Calculated properties

r²SCAN gives Ba4PuRu3O12 (R-3m) a nearest neighbours (Ru–O) of 1.96 Å, a nearest neighbours (Pu–O) of 2.17 Å and a nearest neighbours (Ba–O) of 2.79 Å.
r²SCAN gives Sr6Pd3Ga (P2_1/m, no. 11) a nearest neighbours (Pd–Ga) of 2.60 Å, a nearest neighbours (Pd–Pd) of 2.86 Å and a nearest neighbours (Sr–Pd) of 2.99 Å.
r2SCAN+rVV10 gives CaPbHgCl6 (P-31c, no. 163) a nearest neighbours (Hg–Cl) of 2.67 Å, a nearest neighbours (Ca–Cl) of 2.72 Å and a nearest neighbours (Pb–Cl) of 2.89 Å.
r2SCAN+rVV10 gives Pu3Cl7F (Cm) a nearest neighbours (Pu–F) of 2.42 Å and a nearest neighbours (Pu–Cl) of 2.73 Å.
r²SCAN predicts that Zr5Zn4 (P6_3/mcm, no. 193) has a nearest neighbours (Zr–Zn) of 2.79 Å and a nearest neighbours (Zr–Zr) of 2.88 Å.
r²SCAN predicts that HfNiCuAl (F-43m, no. 216) has a nearest neighbours (Hf–Cu) of 2.64 Å, a nearest neighbours (Hf–Ni) of 2.64 Å and a nearest neighbours (Ni–Al) of 2.64 Å.
r²SCAN predicts that Ca2CuGeSi2 (Fmmm, no. 69) has a nearest neighbours (Cu–Si) of 2.27 Å, a nearest neighbours (Cu–Ge) of 2.36 Å and a nearest neighbours (Ca–Ge) of 3.18 Å.
r²SCAN predicts that PrCo8P5 (Pmmn, no. 59) has a nearest neighbours (Co–P) of 2.12 Å and a nearest neighbours (Pr–Co) of 3.05 Å.
r2SCAN+rVV10 predicts that PoS2 (C2/m, no. 12) has a nearest neighbours (S–S) of 2.09 Å and a nearest neighbours (Po–S) of 2.78 Å.
r2SCAN+U gives SnTaV2O8 (Cmmm, no. 65) a nearest neighbours (V–O) of 1.96 Å, a nearest neighbours (Ta–O) of 1.98 Å and a nearest neighbours (Sn–O) of 2.03 Å.
r2SCAN+rVV10 gives In2SnSe3 (P2_1/m, no. 11) a nearest neighbours (In–Se) of 2.60 Å and a nearest neighbours (Sn–Se) of 2.77 Å.
r²SCAN predicts that Nb3Fe (P2_1/m, no. 11) has a nearest neighbours (Nb–Fe) of 2.46 Å.
r2SCAN+U gives HgV4O10 (C2/m) a nearest neighbours (V–O) of 1.59 Å and a nearest neighbours (Hg–O) of 2.12 Å.
r²SCAN predicts that Zn2Ga10Sn (Fmmm, no. 69) has a nearest neighbours (Ga–Ga) of 2.52 Å, a nearest neighbours (Zn–Zn) of 2.52 Å and a nearest neighbours (Zn–Sn) of 3.20 Å.
r²SCAN gives CaMgRh4 (F-43m, no. 216) a nearest neighbours (Rh–Rh) of 2.60 Å, a nearest neighbours (Ca–Rh) of 3.06 Å and a nearest neighbours (Mg–Rh) of 3.06 Å.
r²SCAN gives K2HfF6 (C2/c) a nearest neighbours (Hf–F) of 2.04 Å and a nearest neighbours (K–F) of 2.68 Å.
r²SCAN gives BaCuAs2O7 (P2_1/c, no. 14) a nearest neighbours (As–O) of 1.65 Å, a nearest neighbours (Cu–O) of 1.92 Å and a nearest neighbours (Ba–O) of 2.64 Å.
r²SCAN predicts that BaTaRuAs2 (I-4m2, no. 119) has a nearest neighbours (Ru–As) of 2.57 Å, a nearest neighbours (Ta–As) of 2.57 Å and a nearest neighbours (Ba–As) of 3.40 Å.
r2SCAN+rVV10 gives TlCaPuBr6 (P-31c) a nearest neighbours (Ca–Br) of 2.88 Å, a nearest neighbours (Pu–Br) of 2.88 Å and a nearest neighbours (Tl–Br) of 3.27 Å.
r²SCAN predicts that Zr5Cr (C2/m, no. 12) has a nearest neighbours (Zr–Cr) of 2.91 Å and a nearest neighbours (Zr–Zr) of 3.03 Å.
r²SCAN predicts that iron thiogallate (FeGa2S4) (I-42m, no. 121) has a nearest neighbours (Ga–S) of 2.29 Å and a nearest neighbours (Fe–S) of 2.32 Å.
r2SCAN+rVV10 predicts that K2HgI3Br (Ama2, no. 40) has a nearest neighbours (Hg–Br) of 2.76 Å, a nearest neighbours (Hg–I) of 2.79 Å and a nearest neighbours (K–Br) of 3.20 Å.
r²SCAN predicts that UAuSn (P63/mmc) has a nearest neighbours (Au–Sn) of 2.74 Å and a nearest neighbours (U–Au) of 3.33 Å.
r2SCAN+rVV10 predicts that TlSrIn2Br5 (Cmc2_1, no. 36) has a nearest neighbours (Sr–Br) of 3.02 Å, a nearest neighbours (In–Br) of 3.10 Å and a nearest neighbours (Tl–Br) of 3.15 Å.
r²SCAN gives DyPtSb (F-43m) a nearest neighbours (Dy–Pt) of 2.84 Å and a nearest neighbours (Pt–Sb) of 2.84 Å.
r²SCAN predicts that MnNiRuSi (F-43m) has a nearest neighbours (Mn–Ni) of 2.52 Å, a nearest neighbours (Mn–Ru) of 2.52 Å and a nearest neighbours (Ni–Si) of 2.52 Å.
r²SCAN predicts that Ca2Pt4Ga3Si (P-4m2, no. 115) has a nearest neighbours (Pt–Ga) of 2.48 Å, a nearest neighbours (Pt–Si) of 2.48 Å and a nearest neighbours (Ca–Ga) of 3.20 Å.
r²SCAN gives Y3Pt4Zn2 (C2/m) a nearest neighbours (Pt–Zn) of 2.52 Å and a nearest neighbours (Y–Pt) of 2.90 Å.
r2SCAN+rVV10 gives Cs2LiPbBr5 (Cmc21) a nearest neighbours (Li–Br) of 2.44 Å, a nearest neighbours (Pb–Br) of 2.91 Å and a nearest neighbours (Cs–Br) of 3.48 Å.
r2SCAN+U gives CsLiUI6 (P-31c, no. 163) a nearest neighbours (Li–I) of 3.03 Å, a nearest neighbours (U–I) of 3.03 Å and a nearest neighbours (Cs–I) of 3.87 Å.
r2SCAN+rVV10 predicts that C6H20N4Si (P-1) has a nearest neighbours (N–H) of 1.02 Å, a nearest neighbours (H–C) of 1.09 Å, a nearest neighbours (N–N) of 1.42 Å and a nearest neighbours (N–Si) of 1.72 Å.
r²SCAN predicts that Ba2CaPt9 (R-3m) has a nearest neighbours (Pt–Pt) of 2.66 Å, a nearest neighbours (Ca–Pt) of 3.18 Å and a nearest neighbours (Ba–Pt) of 3.20 Å.